First-principles data

Task: estimate the GGA-PBE result for BaPbSn2O6 (space group P4/mmm).
Answer: lattice parameter along the a axis 4.154 Å, unit-cell edge length c 8.299 Å, density 7.861 g/cc and average distance from each atom to its closest neighbor 2.243 Å

Task: estimate the LDA result for Bi2Te3 (space group R-3m) (+1.6% biaxial strain in the (0001) plane, other dimensions held).
Answer: lowest zone-centre optic mode frequency (negative when imaginary) 41.19 cm⁻¹

Task: estimate the PET-OMat-S (machine-learned potential) result for ordered Mg0.8Zn0.2S0.4Te0.6 (space group R3m) (remark: without LO-TO splitting).
Answer: highest phonon wavenumber at q = 0 (without LO–TO splitting) 358 cm⁻¹

Task: estimate the PET-MAD-S 1.6 (machine-learned potential) result for Mg2Zn4S3Se3 (space group P3m1).
Answer: E_form -1.11 eV per atom